Computed values

| Formula | System | Method | Remark | Result |
|---|---|---|---|---|
| surface-hydroxylated alpha-Al₂O₃(0001) with bridged OH groups at an areal density of 15.3 nm⁻² | ordered monolayer of the aminosilane C22H49NSi (O-H* + R-SiMe2(NMe2) → O-SiMe2R* + HNMe2, R = octadecyl), 3.41 molecules per nm², 2 per cell | BEEF-vdW on rev-vdW-DF2 geometries | not checked against measurements | reaction energy per molecule (from the uncoated surface and the gas, negative if favourable) -0.03 eV |
| gaseous CoI3 | name: cobalt triiodide | PBE0-D3(BJ)//ωB97X-D3(BJ) | not checked against measurements | vertical ionization energy 8.87 eV; adiabatic ionization energy (the cation is rearranged) 8.63 eV; adiabatic electron affinity 4.25 eV |
| tungsten on the gallium site with added hydrogen near the interface of a-Al₂O₃ on a-InGaZnO₄ | 2.4 Å into the amorphous InGaZnO4 from interface 1 | HISS | one site in one model; not checked against measurements | binding energy (positive if bound) relative to a free H atom (Fermi level at the VBM of amorphous InGaZnO4) 6.11 eV; binding energy (positive if bound) relative to a free H atom (Fermi level at mid-gap of amorphous InGaZnO4) 4.33 eV; binding energy (positive if bound) relative to a free H atom (Fermi level at the CBM of amorphous InGaZnO4) 2.12 eV |
| V_O defect in the interface region of a-HfO₂ on a-InGaZn₄O₇ | 4.3 Å into the amorphous HfO2 from interface 2, at a site bonded to 4 Hf, Fermi level at the VBM of amorphous InGaZn4O7, against O2 molecules | HSE | one site in one model; not converged with the cell's size; a lower structure may be missing; not checked against measurements | formation energy (charge +2) -2.29 eV |